{"formula": "near-interface F-decorated C_Si defect in the polar-face SiO2/4H-SiC stack", "case": "3.2 Å deep in 4H-SiC, interface 1, Si-face (0001) 4H-SiC/SiO2", "xc": "TASK", "remark": "one site in one model; a metastable level in HSE06; includes a wider rearrangement of the stack; the same calculation in HSE06 missed its lab check", "ε(+3/+2) − E_VBM, 4H-SiC [eV]": 0.50}